Crystal	Symmetry	Case	Method	Remark	Result	measured
ordered In0.5Al0.5Sb	F-43m	-	DFT-PBE	-	formation enthalpy -0.14 eV per atom	-
Ni7AuIn4	P-6m2	at 4 GPa	DFT-PBEsol	-	mean atomic volume 13.9 Å³ per atom	-
Ba2SrTi3O9	Cmmm	-1% biaxial strain in the (001) plane	DFT-r2SCAN	doubtful	hole effective mass mh* harmonically averaged over directions 1.190 m_e	-
CuO	P42/mmc	-	DFT-PBEsol	doubtful	formation enthalpy -0.58 eV per atom	CuO (C2/c): formation enthalpy -157 kJ/mol (298 K)
GaAl2N2P	P21	-	PET-OMat-S (machine-learned potential)	-	mean atomic volume 13.6 Å³ per atom	-
ordered Ta0.5Nb0.5InSe2	P-6m2	at 3 GPa	DFT-PBEsol	-	mean density of states in a window of roughly ±0.4 eV centred on EF 0.350 states/eV per atom	-
TiNbN2	P4/mmm	-	DFT-PBEsol	doubtful	mean Fermi speed 7.692 10⁵ m/s	-
Ba2BiSbS6	C2/m	+1.5% uniaxial strain along [100]	SevenNet-0 (machine-learned potential)	-	mean atomic volume 27.7 Å³ per atom	-